LaSi₂TaO₈ [#82], neutral native silicon interstitial (Siᵢ), 24 atoms/cell by vdW-DF-C09 => cell spin magnetic moment 0.003 μB
double perovskite strontium aluminum niobate, substitutional iron impurity at the niobium site (Fe_{Nb}), 1 out of 4 by WC => cell spin magnetic moment 3 μB, maximum site-projected spin moment 2.292 μB